| crystal | space group | system | functional | result |
|---|---|---|---|---|
| YAlSi(10-10) surface | P-62m | film 6.0 angstroms in thickness | PBEsol | surface energy σ 1.31 J m⁻² |
| Mg₂CoBr₆ | P-31m | 2D slab, 1-layer slab | r2SCAN+rVV10 | E_vac − E_VBM 6.92 eV |